{"compound": "amorphous indium gallium oxide with an atomic In:Ga ratio of 1:2", "system": "O atom (bonded to 2 Ga; 3.29 Å from the defect) at an O vacancy holding two H (charge 0; as two H on metals; the missing O was bonded to 2 In and 1 Ga; nearest metals Ga at 1.9 Å, Ga at 2.7 Å, In at 2.9 Å, Ga at 3.2 Å and In at 3.3 Å)", "method": "HSE06 on r²SCAN geometries", "remark": "such values missed their lab check; a learned potential made the glass; the sign means little, as η is near 1", "quadrupole coupling C_Q of ¹⁷O [MHz]": 5.41}